| Crystal | Space group | Functional | Result |
|---|---|---|---|
| CsKF3 | P21/m | HSE06 | largest magnitude of the magnetisation integrated over one F-centred atomic sphere 0.51 Bohr magnetons |
| RbPb3Br7 | C2/m | r2SCAN shifted to the HSE06 gap + SOC | refractive index in the long-wavelength limit 2.27; clamped-ion dielectric permittivity ε(∞) 5.13; refractive index n (λ = 589 nm) 2.45; birefringence in the long-wavelength limit 0.163; optical anisotropy Δn (589 nm) 0.248; Abbe number 7.3 |